Formula; Symmetry; System; Method; Remark; Highest phonon wavenumber at q = 0 (without LO–TO splitting) [cm-1]
C15 ZrCo2; Fd-3m; -; DFT (PBEsol); without LO-TO splitting; 311
Na₂Li₂SrP₂; R3̄m, No. 166; -; PET-MAD-S 1.6 (machine-learned potential); without LO-TO splitting; 374
Hf₂AlC MAX phase; -; at the lattice parameters of Hf₂GaC; SevenNet-0 (machine-learned potential); without LO-TO splitting; 541
PoO2; Fm-3m; +1% biaxial strain in the (001) plane; SOGGA; without LO-TO splitting; 459
Rb₂Ca₂SbBi; P4mm, No. 99; ε_[100] = +1.5%, uniaxial; DFT (PBEsol); without LO-TO splitting; 191
ZnHfBi; P4/nmm, No. 129; -; DFT (PBEsol); without LO-TO splitting; 176
TlSnF3; R-3; -; rVV10; without LO-TO splitting; 376
Ge3C; P3m1; -; GFN1-xTB (tight binding); without LO-TO splitting; 500
Si7C; Amm2; +1.12% shear strain between [100] and [001]; HSE06 hybrid DFT; without LO-TO splitting; 651
Zr₃Se₂; I4/mmm, No. 139; -; r2SCAN+rVV10; without LO-TO splitting; 245
CaPb₂SnTe₄; P2/m, No. 10; -; HSE06 hybrid DFT; without LO-TO splitting; 168
MgCd4S5; R3m; -1.2% biaxial strain in the (11-20) plane; r2SCAN meta-GGA; without LO-TO splitting; 377